formula  symmetry  system  functional  remark  result
amorphous InGaZnO4 (cooled at 3 K/ps)  -  O atom (neighbours Ga at 1.82 Å (which has 3 O), Zn at 1.96 Å (4 O), In at 2.19 Å (5 O); 1.95 Å from the defect) at an O vacancy (charge +1; the missing O was bonded to 3 Ga; nearest metals Ga at 1.9 Å, Ga at 1.9 Å, Ga at 2.2 Å, Ga at 2.9 Å and Zn at 3.4 Å)  r²SCAN  not checked against measurements; a learned potential made the glass; this form is never the stable one in HSE06  isotropic hyperfine interaction constant of the ¹⁷O nucleus -30.3 MHz; smallest-magnitude principal value of the ¹⁷O hyperfine tensor -16.4 MHz; principal ¹⁷O hyperfine coupling constant of intermediate magnitude -17.0 MHz; ¹⁷O hyperfine tensor eigenvalue of greatest magnitude -57.6 MHz
a-Ga-Zn-O (cation ratio Ga:Zn = 2:1)  -  O atom (of those within 4 Å) whose 1s level changes most at an O vacancy (charge 0)  LAK on r2SCAN geometries  such values missed their lab check; a learned potential made the glass; some sites include a lasting rearrangement of the glass  6-site mean of the magnitude of C_Q = eQV_zz/h for O-17 4.62 MHz; unsigned ¹⁷O QCC (C_Q), min. over 6 sites 3.54 MHz; highest absolute value of C_Q(¹⁷O) across 6 sites 5.65 MHz; ¹⁷O C_Q magnitude std. dev. (1σ, 6 sites) 0.68 MHz
Cu  No. 225  Mn impurity on the (111) surface, vicinal (332) face without reconstruction, 11.7 Å terraces separated by close-packed B ledges (triangular microfacets), one ledge-attached Mn adatom per 7.6 Å of ledge  GGA-PBEsol  converged only to about 0.04 eV  change in work function (Φ − Φ_clean) -0.22 eV
NH2/NH-terminated amorphous Si3N4 (4.3 NH2/nm², 4.3 NH/nm²)  -  reaction N-H* + Hf(NMe2)4 → N-Hf(NMe2)3* + HNMe2 (Hf(NMe2)4 = tetrakis(dimethylamido)hafnium) at a full inhibitor layer of CF3COOH (bound by CF3COOH + NH2* → C2O2F3* + NH3; 3.4 per nm²), less one molecule per cell,, 1.16 nm² supercell  r2SCAN+rVV10  one patch of a glass that a learned potential made; the slab has a lower form  d(H–N)_TS, shortest of 4 reacting pairs 1.01 Å; reacting hydrogen–nitrogen distance at the transition state, longest of 4 3.44 Å; reacting Hf-N distance at the transition state (shorter of two) 2.17 Å; longer of the two reacting Hf-N distances at the TS 2.81 Å
elementary step SiHF2* + * → SiHF* + F* on Ir(111)  -  -  optB88-vdW//rev-vdW-DF2  the same calculation in rev-vdW-DF2 missed its lab check  activation energy (E_a) relative to the adsorbed reactant state 1.34 eV
a-In-Zn-O (cation ratio In:Zn = 1:3)  -  Zn atom (bonded to 4 O; 3.00 Å from the defect) at an O vacancy holding one H (charge -1; as H on metal; the missing O was bonded to 3 In and 1 Zn; nearest metals In at 1.7 Å, Zn at 2.0 Å, Zn at 2.2 Å, Zn at 2.7 Å and Zn at 3.0 Å)  r²SCAN  not checked against measurements; a learned potential made the glass; it may ionize in a larger cell; metals trap two of the electrons, and in HSE06 such forms are almost never as stable as charge +1; without the cell's charged background, about 0.2 eV higher per unit of positive charge; with the core hole its sign may differ  initial-state Zn 1s core-level binding energy shift relative to the Zn average in the defect-free film 0.25 eV; initial-state Zn 1s core-level binding energy shift relative to the same atom in the defect-free structure 0.18 eV
amorphous 4:2:3 indium-gallium-zinc oxide  -  O atom (bonded to 4 In; 2.46 Å from the defect) at an O vacancy holding two H (charge 0; as two H on metals; the missing O was bonded to 3 In; nearest metals In at 1.9 Å, In at 2.2 Å, In at 2.3 Å, Zn at 2.9 Å and Zn at 3.2 Å)  HSE06 on r2SCAN geometries  such values missed their lab check; a learned potential made the glass  ¹⁷O NMR quadrupolar coupling parameter C_Q 3.33 MHz
Rh  No. 225  nitrogen in an interstitial position, in 1 bar NH3 + 1 bar H2, provided no compound precipitates  r²SCAN  this method missed its lab check on heats of solution  base-10 logarithm of the solid solubility of nitrogen at 100 °C in atoms per matrix atom -31.1; base-10 logarithm of the solid solubility of nitrogen at 400 °C in atoms per matrix atom -16.7; base-10 logarithm of the solid solubility of nitrogen at 800 °C in atoms per matrix atom -9.7
wurtzite AlN  No. 186  hydrogen–vacancy defect pair (H_{i}–V_{Al}), charge +1, spin 3/2, about Cs symmetry, nucleus: H with 1 N at 1.02 Å, part of the defect, 2.61 Å from the atom with the most spin  HSE  a state with opposed spins is lower; the ground state is unsure  A_iso(¹H) 0.14 MHz; T(¹H) (A∥ = A_iso + 2T) 1.95 MHz; spin-up minus spin-down electron count in the atom's Voronoi cell 0.047 electrons; p-orbital spin population in the atom's PAW sphere 0.002 electrons
Ge- and Ti-codoped o-Hf0.5Zr0.5O2 (Pca2₁), Ge at 3.12% and Ti at 3.12% of the cation sublattice  -  cell and ions relaxed to zero stress, single Hf15Zr15GeTiO64 SQS cell  LDA  not checked against measurements  B_H 217 GPa; VRH shear modulus 109 GPa
elementary step HCHO* + * → HCO* + H* on Co(0001)  -  -  r2SCAN+rVV10//rev-vdW-DF2  not checked against measurements  reaction energy for separately adsorbed reactants and products -0.18 eV
B-doped silica glass with B/Si = 4/15 (simulated as Si30B8O72)  -  reaction B-O + NH3 → B-NH2 + H-O of one molecule with one B-O bond, one reaction site chosen for a low transition state: 1.36 Å bond, attacked B 3-fold coordinated by O, leaving O linked to 1 B and 1 Si at 141° from the bond  r2SCAN on r2SCAN+rVV10 geometries  not checked against measurements; the glass is a bond-switching model  reactant complex energy with respect to the isolated molecule and the empty glass -0.83 eV